First-principles data

compound	case	method	remark	segregation energy relative to a substitutional site in bulk HfO$_2$ (negative = favorable segregation) [eV]
Y substituting for Hf at the (-111) twin boundary in monoclinic HfO2	substituting on the most open Hf site, charge -1, one solute atom per 1.32 nm²	r2SCAN	not checked against measurements; no finite-size charge correction; the two grains differ in potential	-0.30